## tetragonal Sr<sub>4</sub>Ag (101) (space group I4/m), 11.2 Å film
DFT-PBEsol results
work function: 2.48 eV

## monoclinic Au<sub>3</sub>Sn<sub>4</sub> (100) (space group C2/m), 7.5 Å film
DFT-HSE06 results
work function: 4.36 eV

## tetragonal Ta<sub>4</sub>NbC<sub>4</sub> (001) (space group I4/m), 6.7 Å film
DFT-r2SCAN results
work function: 3.51 eV

## orthorhombic Au<sub>3</sub>Cu<sub>2</sub> (001) (space group Immm), 15.0 Å film
TM results
work function: 4.99 eV